Calculated properties

[HSE06] Sr₂AlO₃H (No. 107), (110)-plane biaxial strain: +1.5%: calculated smallest direct gap = 5.824 eV
[DSH] ZnTe (F-43m), +0.75% biaxial strain in the (111) plane: calculated band gap = 2.35 eV [measured: unstrained ZnTe (cubic, F-43m): band gap 2.26 eV (300 K)]
[optB88-vdW] ordered In₀.₂Ga₀.₈Bi (No. 119): formation energy = 0.03 eV/atom
[PBEsol] RbCN (Pmmn): volume = 25.6 Å³/atom
[HSE06] Ca-La-Zn compound CaLa₂Zn₃ (No. 123): formation energy = -0.30 eV/atom
[HSE06] Sr4CdHgAs4 (Cm), +1% biaxial strain in the (001) plane: longest distance from Cd to its first shell of neighbours = 2.902 Å, strain normal to the (001) plane = -0.988 %
[r2SCAN] Ta-Ru-Al compound Ta₂RuAl₃ (No. 166): calculated band gap = 0.00 eV
[r2SCAN] Ag2HgGeS3Te (Cm), +3% biaxial strain in the (001) plane: lattice constant a = 8.592 Å, lattice constant b = 8.284 Å, lattice constant c = 7.067 Å, density = 5.817 g/cm³, mean distance to the nearest neighbour = 2.411 Å, shortest distance from Hg to its first shell of neighbours = 2.634 Å
[PBEsol] langasite-type Ca₃Al₃Si₂NbO₁₄: shear modulus (Hill average) = 44.16 GPa, Young's modulus (Hill average) = 116.7 GPa, elastic constant C11 = 150.1 GPa, elastic constant C12 = 76.03 GPa, elastic constant C13 = 77.73 GPa, elastic constant C33 = 235.6 GPa
[PBEsol] W-Pd-Ni compound WPdNi₂ (No. 119): formation energy = -0.07 eV/atom
[r2SCAN] rutile-type IrO₂: resistivity at 300 K = 8.5 μΩ cm [measured: resistivity 35 μΩ cm (rutile, bulk)]
[r²SCAN+D3(BJ)] AgHS (Aem2) (remark: doubtful): lattice constant b = 7.427 Å
[LDA] Ba3Hf3Sb2P4 (P-1) (remark: doubtful: it includes the strain energy of another functional's geometry): energy of mixing from BaHfP2 and BaHfSb2 in the R-3m structure = 29.07 meV/atom
[HSE06] Mn-Ni compound MnNi₇ (No. 225) (remark: doubtful: the cells may be in different spin or electronic states, so their differences needn't come from the stated change): lowest optical phonon at the zone centre (negative if imaginary) = 133.6 cm⁻¹
[M05-2X] Zn₆Te₅S (No. 8): calculated smallest direct gap = 4.343 eV
[HSE06] ZnSiSb₂ (No. 122): calculated smallest direct gap = 1.297 eV, hole mass (harmonic mean over directions) = 0.147 m_e
[r²SCAN+rVV10+SOC] Sn₃TeSe₅ (No. 146), (0001)-plane biaxial strain: -1.5%: volume = 27.0 Å³/atom
[PBEsol] La2GeSi (Pmc21): elastic Debye temperature = 291.1 K
[HSE06] lanthanum iron zinc oxide (La₂FeZnO₆) (No. 148), at 15 GPa (remark: doubtful): calculated band gap = 2.98 eV
[PBEsol] Y₄SbS₃ (No. 139) (remark: without LO-TO splitting): highest zone-center phonon = 320 cm-1
[PBEsol] CdHg₃STe₃ (No. 38), (001)-plane biaxial strain: -0.8% (remark: without LO-TO splitting): highest zone-center phonon = 221 cm-1
[BEEF-vdW] Hf-W-Pd compound Hf₂WPd (No. 123): formation energy = -0.35 eV/atom
[r2SCAN] strontium lithium antimonide (SrLiSb) (No. 187), keeping the SrLiBi lattice (remark: without LO-TO splitting): highest zone-center phonon = 352 cm-1
[PBEsol] beryllium silver tin sulfide (BeAg₂SnS₄) (No. 121): elastic constant C33 = 105.0 GPa, elastic constant C44 = 28.90 GPa, Poisson's ratio (Hill average) = 0.355, longitudinal speed of sound in a polycrystal = 4.577 km/s, transverse speed of sound in a polycrystal = 2.168 km/s, elastic Debye temperature = 265.3 K